Calculated properties

r2SCAN+rVV10 predicts that CdSb2Se (space group P63mc) has a volume per atom of 31 Å^3/atom.

r²SCAN predicts that Ba2Au2GaP (space group P-6m2) has a volume per atom of 27 Å^3/atom.